Calculations on the (21-30) surface plane of Tc3Ge in P63/mmc with r2SCAN yield a surface energy of 1.77 J/m².
With r2SCAN, we obtain for Au2Pt in P-3m1 a magnetic moment of 0.00 μB/atom.
With r2SCAN, we obtain for the (103) surface plane of CoFeSc in Imma a vacuum work function of 3.80 eV.
With r2SCAN+rVV10, we obtain for Sr3CuSbTe2 in P63/mmc a D_calc of 5.24 g/cm^3, a decomposition energy ΔEd (compound minus competing phases) of 12 meV atom⁻¹ and a cohesive energy (E_coh) of 4.05 eV/atom.
Calculations on MoRhSi2 in P21 with r2SCAN yield a D_calc of 7.71 g/cm^3, a decomposition energy ΔEd (compound minus competing phases) of 113 meV atom⁻¹, a cohesive energy (E_coh) of 5.63 eV/atom and a DOS at the Fermi level of 0.66 per eV per atom.
Calculations on the (0001) surface plane of Zr6In2C3S6 in R-3 (slab: large) with r2SCAN yield an adsorption energy E_ads of H at the r2SCAN level of 0.68 eV.
Calculations on Sr5O13P3 in P63/m with r2SCAN yield an E_form of -3.06 eV/atom.
With r2SCAN, we obtain for Pr6Dy9H4O15F11 in Cm a bulk modulus K of 136 GPa.
With r2SCAN, we obtain for SnMo2B2 in I-4m2 a bulk modulus K of 136 GPa.
With r2SCAN+rVV10, we obtain for KNa2Te in R3m (remark: the magnetic order is undecided) a site magnetic moment (max.) of 0.09 μB, a saturation magnetic polarisation Js of 0.06 T and a modulus of the electron spin polarization P(EF) of 54 %.
Calculations on Ni7Nb2 in C2/m with r2SCAN yield an atomic volume of 11.9 Å³ per atom.
With r2SCAN+rVV10, we obtain for Pb2Tl2Te3 in R-3m an E_form of -0.40 eV/atom.
Calculations on Ta4PtZn2 in Immm with r2SCAN yield a magnetic moment of 0.00 μB/atom.
With PBEsol, we obtain for LiMgCuAl in F-43m a magnetic moment of 0.00 μB/atom.
With HSE06, we obtain for Sr5CaSi2O10 in C2/c a theoretical minimum vertical gap between the valence and conduction bands of 5.46 eV, a D_calc of 4.42 g/cm^3 and a decomposition energy ΔEd (compound minus competing phases) of 25 meV atom⁻¹.
Calculations on the (212) surface plane of Ga3Mn in P42/mnm with r2SCAN yield a surface energy of 1.08 J/m².
Calculations on the (101) surface plane of AlCuNbSi in Pmmm with r2SCAN yield a surface energy of 1.44 J/m².
With HSE06, we obtain for ZnB2O4 (zinc metaborate) in R-3 an atomic volume of 8.4 Å³ per atom.
With r2SCAN+U, we obtain for alpha-cobaltous sulfate a bulk modulus K of 82 GPa.
With the study of adsorption in HSE06 (starting from r2SCAN+rVV10's structures), we obtain for the (102) surface plane of In2ZnGeP4 in I-42m (slab: large) a HSE06 ΔE_ads(H) of -0.35 eV.
Calculations on CuSr2H5 in Ama2 with HSE06 yield a theoretical bandgap of 2.91 eV.
Calculations on GaMn4Se4S4 in F-43m with r2SCAN+rVV10 yield an atomic volume of 19.6 Å³ per atom.
Calculations on Ga2Pt3Si4 in Pmmn with r2SCAN yield a D_calc of 9.46 g/cm^3, a decomposition energy ΔEd (compound minus competing phases) of -9 meV atom⁻¹, a cohesive energy (E_coh) of 5.15 eV/atom and a DOS at the Fermi level of 0.20 per eV per atom.
With r2SCAN, we obtain for Pd6Te in R-3m a magnetic moment of 0.00 μB/atom.